Calculated properties

Crystal; Space group; Theory; DOS within ~0.4 eV of E_F [states/eV per atom]
tetragonal GaZn3Cu4La2; P-4m2; HISS; 0.517